Calculated properties

We ran r2SCAN on rhombohedral Sr3Ca2Al9 in R-3m and found that its ħω_p,a is 3.9 eV and its Drude plasma energy ħω_p in the c direction is 1.4 eV.
We ran r2SCAN on rock-salt YBi in Fm-3m and found that its unscreened plasma frequency is 2.1 eV, its rms Fermi velocity √⟨v_F²⟩ is 0.68 ×10⁶ m/s, its N_↑(E_F) + N_↓(E_F) is 0.11 per eV per atom, its electron-phonon coupling strength is 0.09, its electron-phonon coupling parameter for transport is 0.10 and its energy below which phonons contribute 50% of the transport coupling constant λ_tr is 17 meV.
We ran r2SCAN on tetragonal Sc3Rh5B2 in P4/mbm and found that its ħω_p,a is 2.8 eV and its Drude plasma energy ħω_p in the c direction is 5.1 eV.
When tetragonal Ti8ON4 in P-4m2 is calculated with r2SCAN, the unscreened plasma frequency is 2.9 eV, the rms Fermi velocity √⟨v_F²⟩ is 0.25 ×10⁶ m/s, the N_↑(E_F) + N_↓(E_F) is 0.60 per eV per atom, the electron-phonon coupling strength is 0.68, the electron-phonon coupling parameter for transport is 0.71 and the energy below which phonons contribute 50% of the transport coupling constant λ_tr is 26 meV.